First-principles data

According to r2SCAN, Ra4Te3 [R-3m] has a bulk modulus of 20 GPa.
At the PET-MAD, by classical dynamics level, triclinic Cu<sub>2</sub>Se [P-1, triclinic] (element: Cu, temperature: 600, vacancies: 0) shows a log10 of the Cu tracer diffusivity (or its upper bound) at 600 K in the defect-free crystal from universal MLIP molecular dynamics of -5.31 cm²/s.
At the r2SCAN level, tetragonal Re<sub>2</sub>Al<sub>2</sub>GeSi [P4mm, tetragonal] shows a crystallographic density D<sub>x</sub> of 10.50 g/cm³, an E<sub>hull</sub> (compound itself excluded from the hull) of 32 meV atom⁻¹ and a cohesive energy of 5.45 eV atom⁻¹.
According to r2SCAN+rVV10, La4Ga2AsN5 [C2/c] has a shear modulus G of 40 GPa and a Young's modulus E of 107 GPa.
At the r2SCAN level, monoclinic Zn<sub>3</sub>V<sub>2</sub>O<sub>8</sub> [P2<sub>1</sub>/c, monoclinic] shows a bulk modulus of 67 GPa. Experiment gives Zn3V2O8 (kagome staircase, orthorhombic, Cmce) a bulk modulus of 120 GPa (XRD under pressure).
According to r2SCAN, rhombohedral TaO<sub>2</sub>F [R32, rhombohedral] has a crystallographic density D<sub>x</sub> of 5.89 g/cm³, an E<sub>hull</sub> (compound itself excluded from the hull) of 18 meV atom⁻¹ and a cohesive energy of 6.89 eV atom⁻¹.
At the HSE06 level, tetragonal RbBeP [P4/nmm, tetragonal] shows a computed E<sub>g</sub>^dir of 1.81 eV.
At the r2SCAN+U level, tetragonal Rb<sub>2</sub>V<sub>3</sub>O<sub>8</sub> [P4bm, tetragonal] shows a heat of formation of -2.46 eV atom⁻¹.
According to r2SCAN, tetragonal ZrInAl<sub>2</sub> [I4/mmm, tetragonal] has a crystallographic density D<sub>x</sub> of 5.60 g/cm³, an E<sub>hull</sub> (compound itself excluded from the hull) of 113 meV atom⁻¹, a cohesive energy of 4.17 eV atom⁻¹ and a density of states at the Fermi level of 0.35 per eV per atom.
At the r2SCAN level, trigonal Ta<sub>4</sub>Ga<sub>2</sub>C<sub>3</sub>(01-12) [P-3m1, trigonal] shows a workfunction of 3.79 eV.
According to r2SCAN, orthorhombic ReCoOs<sub>2</sub> [Pmmn, orthorhombic] has a heat of formation of 0.01 eV atom⁻¹.
At the r2SCAN+rVV10 level, NaNd12Te14 [Pmm2] shows a weighted surface energy of the Wulff shape of 0.43 J m-2, a fraction of the Wulff shape covered by the predominant {hkl} family of 62 %, a flatness of the crystal's equilibrium form of 2.93, a Wulff shape elongation of 1.06, a Wulff crystal sphericity of 0.73 and a formation energy of a 5 nm nanoparticle of -1.511 eV atom⁻¹.
According to r2SCAN, tetragonal Pd<sub>5</sub>Be<sub>4</sub>P [P4/mmm, tetragonal] has a heat of formation of -0.52 eV atom⁻¹.
According to HSE06, orthorhombic La<sub>2</sub>ThTiO<sub>7</sub> [Cmcm, orthorhombic] has a computed E<sub>g</sub>^dir of 4.59 eV, a crystallographic density D<sub>x</sub> of 7.27 g/cm³ and an E<sub>hull</sub> (compound itself excluded from the hull) of 100 meV atom⁻¹.
According to r2SCAN, Sr3Zr2O7 [I4/mmm] has a crystallographic density D<sub>x</sub> of 5.16 g/cm³, an E<sub>hull</sub> (compound itself excluded from the hull) of 37 meV atom⁻¹ and a cohesive energy of 6.51 eV atom⁻¹.
According to r2SCAN, CaCu5-type ThCo<sub>5</sub> has a √⟨v_F²⟩ of 2.80 10⁵ m/s, an a-axis plasma frequency of 3.14 eV, a plasma energy along the b direction of 3.14 eV and a plasma frequency along the c axis of 3.94 eV.
According to PBEsol, Ra4Sb3 [I-43d] has a net spin moment of 0.00 Bohr magnetons per atom.
According to r2SCAN, rhombohedral NdCuO<sub>3</sub> [R-3c, rhombohedral] has a bulk modulus of 185 GPa.
At the r2SCAN level, tetragonal TiTaO<sub>4</sub> [I4<sub>1</sub>md, tetragonal] shows a maximum local magnetic moment of 0.61 Bohr magnetons, a volume magnetization μ<sub>0M</sub> of 0.00 T and an energy advantage of parallel spin alignment over the best alternative arrangement of -11 meV per magnetic atom.
According to r2SCAN+rVV10, Al7RuNbSi15O42(O2)3 [P1] has a crystallographic density D<sub>x</sub> of 3.01 g/cm³ and a cohesive energy of 6.26 eV atom⁻¹.
According to r2SCAN, orthorhombic AlZr<sub>3</sub>Ge<sub>2</sub>Te<sub>3</sub> [Pmmn, orthorhombic] has a crystallographic density D<sub>x</sub> of 6.97 g/cm³, an E<sub>hull</sub> (compound itself excluded from the hull) of 34 meV atom⁻¹, a cohesive energy of 4.76 eV atom⁻¹ and a density of states at the Fermi level of 0.29 per eV per atom.
At the r2SCAN level, the (010) surface of Sr5N3 [Cmcm] (remark: on (010), C next to Sr, H to N and Sr) shows a r2SCAN CH<sub>4</sub>(g) dissociative chemisorption barrier of 0.42 eV, an E<sub>a</sub>(CH<sub>4</sub>* dissociation, r2SCAN) of 0.52 eV and a CH<sub>4</sub> dissociation TS energy (r2SCAN) of 0.42 eV.
According to r2SCAN, the (111) surface of Ga4As2O9 [Cccm] has an E<sub>surf</sub> of 0.85 J m-2.
At the r2SCAN level, rhombohedral BeGa<sub>2</sub>O<sub>4</sub> [R-3, rhombohedral] shows a bulk modulus of 160 GPa.